First-principles data

## LiNi2Si, (110) film, about 10 Å thick, with Cu for the outermost Li
DFT (PBEsol) results
average nearest-neighbor distance: 2.337 angstrom
vertical distance between the top and bottom atoms: 8.026 angstrom
minimum distance d_min from a substitution site to any atom in the rest of the slab: 2.436 angstrom

## V4Al5 (I4/mmm, #139), (001)-oriented surface, 5.3 Å film
r2SCAN meta-GGA results
average nearest-neighbor distance: 2.596 angstrom
z_max − z_min of the slab's atomic positions: 3.892 angstrom
closest atom–atom distance: 2.467 angstrom

## HfSn2GeO8 (Immm, #71), (001)-oriented surface, 10.0 Å film
r2SCAN meta-GGA results
average nearest-neighbor distance: 1.933 angstrom
z_max − z_min of the slab's atomic positions: 9.454 angstrom
closest atom–atom distance: 1.828 angstrom

## millerite (NiS) (R3m), (11-20) surface, 18.8 Å film
r2SCAN meta-GGA results
average nearest-neighbor distance: 2.217 angstrom
z_max − z_min of the slab's atomic positions: 17.70 angstrom
closest atom–atom distance: 2.167 angstrom

## Ca3Pd2 (P4/mbm, #127), (101)-oriented surface, 14.5 Å film
r2SCAN meta-GGA results
average nearest-neighbor distance: 2.878 angstrom
z_max − z_min of the slab's atomic positions: 13.75 angstrom
closest atom–atom distance: 2.734 angstrom

## ScCuIn (P6_3/mmc, #194), (11-20)-oriented surface, 4.5 Å film
r2SCAN meta-GGA results
average nearest-neighbor distance: 2.726 angstrom
z_max − z_min of the slab's atomic positions: 2.835 angstrom
closest atom–atom distance: 2.713 angstrom

## Sr3Ga4 (Immm, #71), (100)-oriented surface, 10.7 Å film
r2SCAN meta-GGA results
average nearest-neighbor distance: 2.838 angstrom
z_max − z_min of the slab's atomic positions: 8.878 angstrom
closest atom–atom distance: 2.421 angstrom

## Ba3Zn2Ge4, (110)-cut slab, about 8 Å thick (on the ordered crystal's own axes), with Cd for the outermost Zn
DFT (PBEsol) results
average nearest-neighbor distance: 2.749 angstrom
vertical distance between the top and bottom atoms: 6.886 angstrom
minimum distance d_min from a substitution site to any atom in the rest of the slab: 2.556 angstrom

## zirconium titanate (ZrTiO4) (P2_1, #4), (001)-oriented surface, 15.3 Å film
r2SCAN meta-GGA results
average nearest-neighbor distance: 1.946 angstrom
z_max − z_min of the slab's atomic positions: 15.02 angstrom
closest atom–atom distance: 1.802 angstrom

## V3W6Cr2, (110)-cut slab, about 8 Å thick (on the ordered crystal's own axes), with Mn for the outermost Cr
DFT (PBEsol) results
average nearest-neighbor distance: 2.529 angstrom
vertical distance between the top and bottom atoms: 7.546 angstrom
minimum distance d_min from a substitution site to any atom in the rest of the slab: 2.453 angstrom

## V4NiGa (Cmmm, #65), (100)-oriented surface, 9.8 Å film
r2SCAN meta-GGA results
average nearest-neighbor distance: 2.470 angstrom
z_max − z_min of the slab's atomic positions: 7.779 angstrom
closest atom–atom distance: 2.440 angstrom

## Ce2In (P6_3/mmc, #194), (11-20)-oriented surface, 10.7 Å film
DFT (PBEsol) results
average nearest-neighbor distance: 3.004 angstrom
z_max − z_min of the slab's atomic positions: 8.345 angstrom
closest atom–atom distance: 2.713 angstrom

## RbNaO (P4/nmm), (100) surface, 10.1 Å film
HSE06 hybrid DFT results
average nearest-neighbor distance: 2.489 angstrom
z_max − z_min of the slab's atomic positions: 8.942 angstrom
closest atom–atom distance: 2.212 angstrom

## HfZrSn (Pnma), (100) surface, 11.7 Å film
r2SCAN meta-GGA results
average nearest-neighbor distance: 2.961 angstrom
z_max − z_min of the slab's atomic positions: 10.34 angstrom
closest atom–atom distance: 2.897 angstrom

## Sr2CuGaO3S (P4/nmm, #129), (100)-oriented surface, 5.8 Å film
r2SCAN meta-GGA results
average nearest-neighbor distance: 2.126 angstrom
z_max − z_min of the slab's atomic positions: 4.365 angstrom
closest atom–atom distance: 1.822 angstrom

## Au3Ag2In2 (C2/m), (100) surface, 11.8 Å film
DFT (PBEsol) results
average nearest-neighbor distance: 2.804 angstrom
z_max − z_min of the slab's atomic positions: 10.49 angstrom
closest atom–atom distance: 2.789 angstrom